{"compound": "monoclinic ZrO2", "space_group": "P21/c", "system": "Rh on Zr's site, charge -2, spin 1/2, about C1 symmetry, nucleus: Zr with 7 O at 1.98 to 2.27 Å, 3.26 Å from the atom with the most spin", "method": "HSE", "remark": "hardly checked against measurements for such a metal; this charge is never the stable one; the isotropic part is numerically unsure by about 3 MHz; the isotropic part lacks core polarization", "A(⁹¹Zr) principal value (smallest in magnitude) [MHz]": 1.73, "zirconium-91 principal hyperfine coupling (intermediate in magnitude) [MHz]": 1.92, "⁹¹Zr principal hyperfine coupling constant of largest magnitude [MHz]": 2.78}